Simulation summary

formula, symmetry, case, theory, BSE refractive index at 589 nm, lab value
Ba₂BiTaO₆, C2/m, -, HSE06+BSE, 2.454, -
normal spinel magnesium aluminate, -, -3% biaxial strain in the (110) plane, HSE06+BSE, 1.765, "unstrained MgAl2O4 (spinel, Fd-3m): refractive index 1.72 (visible light)"
Ca3MgO4, Cmmm, +1.6% uniaxial strain along [001], HSE06+BSE, 2.014, -
GaAlO₃, P2₁/m, on the lattice of ScAlO3, HSE06+BSE, 1.929, -